Simulation summary

OH-terminated α-cristobalite SiO2(101) bearing 4.9 single Si–OH groups per square nanometer, surface O atom (bonded to H and Si, and to Al of the adsorbate; donating an H bond to O; 0.1 Å below the adsorbate-free surface's top heavy atom) beside intact adsorbed AlI3, surface coverage 0.61 nm⁻² by r2SCAN ΔSCF on r2SCAN+rVV10 geometries (remark: its lab check passed, but had no case like this) → core-level O 1s binding energy (from the vacuum level of the adsorbate-free surface, calibrated to one measured line) 539.88 eV, core-level O 1s binding-energy shift (relative to the substrate's own line) 1.90 eV, initial-state part of the O 1s shift (relative to the substrate's own line) 1.95 eV, final-state (screening) part of the O 1s shift (relative to the substrate's own line) -0.05 eV
amorphous HfO2 with 6.7 OH per nm², surface O atom (bonded to Hf, and to Si of the adsorbate; accepting an H bond from O; 1.1 Å below the adsorbate-free surface's top heavy atom) beside reacted SiMeCl3 (split into CH3Cl2Si (on O) and Cl (on Hf)), coverage 0.84 per nm² by HSE06 ΔSCF on r2SCAN+rVV10 geometries (remark: its lab check passed, but had no case like this; one small patch, and a learned potential made the glass; other products may be lower) → core-level O 1s binding energy (from the vacuum level of the adsorbate-free surface, calibrated to one measured line) 535.94 eV, core-level O 1s binding-energy shift (relative to the substrate's own line) 1.59 eV